DFT results

[DFT-PBEsol] H₂CdGeO₄ (Pm, No. 6), (001) biaxial strain, ε = -1%: longest center-to-vertex distance in the H coordination polyhedron = 1.104 Å, lattice strain perpendicular to the (001) planes = 0.787 %
[DFT-PBE] ordered SnGe₀.₅Si₁.₅N₄ (Pm, No. 6) (remark: doubtful): directionally averaged hole effective mass (harmonic mean) = 2.161 m_e
[PW91] ordered Cs₀.₅Rb₀.₅SnCl₃ (P4/mmm, No. 123) (remark: doubtful: it includes the strain energy of another functional's geometry): E_f = -1.48 eV per atom
[PET-OMat-S (machine-learned potential)] GaInO₃ (R32, No. 155), (0001) biaxial strain, ε = -1.2%: energy relative to the unstrained structure = 3.583 meV atom⁻¹, direction-averaged in-plane stress σip (positive for tension) = -4.158 GPa